Simulation summary

PBEsol predicts that tetragonal TiV3Rh4 (No. 139) (remark: doubtful: the cell and its end members may not have kept one structure) has a mixing enthalpy with respect to P4/mmm TiRh and P4/mmm VRh of 27.03 meV per atom.